DFT results

Within r²SCAN with HSE06 band edges, a Cr_i center in bixbyite Sc2O3 (remark: further charges may be stable) is found to have a transition level ε(+/0) measured from the VBM of 4.66 eV and a transition level ε(+/0) measured down from the CBM of 1.03 eV.